With r2SCAN + spin-orbit coupling, we obtain for hole carriers in Sr2PtO3 in Immm (remark: The undoped crystal's own electrons and holes change the coefficient by 10 μV/K or more up to 10¹⁹ per cm³ at 600 K and up to 10²⁰ at 900 K, and the second set's often at heavier doping and lower temperature too. Those values, of which some even have their sign reversed, hang on the gap, and on giving electrons and holes the same relaxation time. r2SCAN usually makes a gap too narrow. HSE06 gives these bands a gap of 1.98 eV) a maximum PF/τ at 300 K of 37 ×10¹⁰ W/(m K² s), a maximum PF/τ at 600 K of 54 ×10¹⁰ W/(m K² s) and a maximum PF/τ at 900 K of 63 ×10¹⁰ W/(m K² s).
Calculations on Li3(TeO3)(OH) in P21/m with r2SCAN+rVV10 yield a highest phonon frequency ω_max of 3783 cm⁻¹, a highest long-wavelength LO phonon frequency ω_LO of 3783 cm⁻¹, a phonon band centre of 520 cm⁻¹, a Debye temperature Θ_D based on the mean phonon frequency ⟨ω⟩ of 998 K, a largest phonon band gap of 2960 cm⁻¹ and a zero-point energy correction of 96.8 meV per atom.
Calculations on NaHgPO4 in Cmcm with r2SCAN meta-GGA yield a P rms displacement from equilibrium along a, ⟨u_a²⟩^(1/2), at 298 K of 0.081 angstrom, a P rms displacement from equilibrium along b, ⟨u_b²⟩^(1/2), at 298 K of 0.089 angstrom, a root mean square atomic displacement (P, ∥ c, 298 K) of 0.073 angstrom, an O rms displacement from equilibrium along a, ⟨u_a²⟩^(1/2), at 298 K of 0.117 angstrom, an O rms displacement from equilibrium along b, ⟨u_b²⟩^(1/2), at 298 K of 0.114 angstrom and a root mean square atomic displacement (O, ∥ c, 298 K) of 0.100 angstrom.
Calculations on Ba2ZnBi2 in Ibam (temp. 300 K) with r2SCAN+rVV10 yield a median phonon mean free path for heat conduction of 20 nm, a median group velocity of heat-carrying phonons of 1.4 km s⁻¹ and a median relaxation time of heat-carrying phonons of 14 ps.
With r2SCAN meta-GGA, we obtain for MgTe (magnesium telluride) in R3m a powder d_eff of 6.03 pm/V, a maximum second-order NLO coefficient d for co-polarized fundamental and SH waves of 10.3 pm/V and a Miller's ratio of 0.097 pm/V.
With r2SCAN + spin-orbit coupling, we obtain for SnGe7Te8 in R3m (remark: The undoped crystal's own electrons and holes change the coefficient by 10 μV/K or more up to 10¹⁸ per cm³ at 600 K and up to 10¹⁹ at 900 K, and the second set's often at heavier doping and lower temperature too. Those values hang on the gap, and on giving electrons and holes the same relaxation time. r2SCAN usually makes a gap too narrow. HSE06 gives these bands a gap of 0.53 eV) a thermoelectric power of the undoped crystal parallel to the a axis at 300 K of 350 μV K⁻¹, a thermoelectric power of the undoped crystal parallel to the a axis at 600 K of 209 μV K⁻¹, a thermoelectric power of the undoped crystal parallel to the a axis at 900 K of 129 μV K⁻¹, an intrinsic c-axis thermopower at 300 K of -136 μV K⁻¹, an intrinsic c-axis thermopower at 600 K of -91 μV K⁻¹ and an intrinsic c-axis thermopower at 900 K of -57 μV K⁻¹.
With r2SCAN meta-GGA, we obtain for MgTiIr2 in Fm-3m (temp. 300 K) a cubic anharmonicity of the forces at classical thermal amplitudes as a percentage of the harmonic term of 10, a 4ph percentage of the scattering rate of heat-carrying modes of 5 and a percent of lattice heat conduction due to interband phonon tunneling of 0.00.
Calculations on wurtzite-derived Mg2SbN3 in Cmc21 (temp. 600 K) with r2SCAN meta-GGA yield a median phonon mean free path for heat conduction of 100 nm, a median group velocity of heat-carrying phonons of 3.7 km s⁻¹ and a median relaxation time of heat-carrying phonons of 26 ps.
Calculations on NASICON-type RbTi2(PO4)3 (temp. 600 K) with r2SCAN meta-GGA yield a κ_L of 1.6 W/(m·K), a phonon thermal conductivity of the isotopically pure crystal of 1.6 W/(m·K), a lattice contribution to the thermal conductivity with 100 nm grains of 1.5 W/(m·K), a lattice thermal diffusivity (D_lat) of 0.58 mm²/s, an isochoric volumetric heat capacity of 2.72 MJ/(m³ K) and a mode-heat-capacity-weighted average anharmonic linewidth as a percentage of frequency of 7.8.
With r2SCAN meta-GGA, we obtain for Mg2HfZrN4 in P2/m (temp. 600 K) a lattice thermal conductivity along the a axis within a single 100 nm grain of 3.1 W/(m·K), a b-axis lattice thermal conductivity of a single 100 nm grain of 5.4 W/(m·K) and a lattice thermal conductivity κ_L of an individual 100 nm crystallite along the c axis of 4.6 W/(m·K).
With r2SCAN + spin-orbit coupling, we obtain for conduction electrons in AuIn5S8 in F-43m (remark: The undoped crystal's own electrons and holes change the coefficient by 10 μV/K or more up to 10¹⁸ per cm³ at 300 K, up to 10¹⁹ at 600 K and up to 10¹⁹ at 900 K, and the second set's often at heavier doping and lower temperature too. Those values hang on the gap, and on giving electrons and holes the same relaxation time. r2SCAN usually makes a gap too narrow. HSE06 gives these bands a gap of 0.56 eV) a maximum PF/τ at 300 K of 1.1 ×10¹⁰ W/(m K² s), a maximum PF/τ at 600 K of 3.1 ×10¹⁰ W/(m K² s) and a maximum PF/τ at 900 K of 5.6 ×10¹⁰ W/(m K² s).
Calculations on marcasite FeS2 in Pnnm with r2SCAN + spin-orbit coupling (remark: The undoped crystal's own electrons and holes change the coefficient by 10 μV/K or more up to 10¹⁸ per cm³ at 900 K, and the second set's often at heavier doping and lower temperature too. Those values hang on the gap, and on giving electrons and holes the same relaxation time. r2SCAN usually makes a gap too narrow. HSE06 gives these bands a gap of 2.24 eV) yield an undoped electrical conductivity over relaxation time at 600 K of 4.7e-05 ×10¹⁸ per Ω m s and an undoped electrical conductivity over relaxation time at 900 K of 0.0081 ×10¹⁸ per Ω m s.
With HSE06 + spin-orbit coupling, we obtain for Ag3BiS3 in R3c an undoped electrical conductivity over relaxation time at 900 K of 0.0024 ×10¹⁸ per Ω m s.
With r2SCAN and r2SCAN+rVV10, we obtain for Ba2Sr2As2O in I4/mmm a frequency of the highest polar LO mode of 362 cm⁻¹.
With r2SCAN+rVV10, we obtain for KEu2I5 in P21/c (temp. 300 K) a median phonon mean free path for heat conduction of 13 nm, a median group velocity of heat-carrying phonons of 1.3 km s⁻¹ and a median relaxation time of heat-carrying phonons of 7.7 ps.
With r2SCAN+rVV10, we obtain for rock-salt rubidium chloride a F_vib including zero-point energy at 50 K of 17 meV per atom, a F_vib including zero-point energy at 100 K of 9 meV per atom, a F_vib including zero-point energy at 200 K of -22 meV per atom, a F_vib including zero-point energy at 298 K of -64 meV per atom, a F_vib including zero-point energy at 600 K of -239 meV per atom and a F_vib including zero-point energy at 1000 K of -532 meV per atom.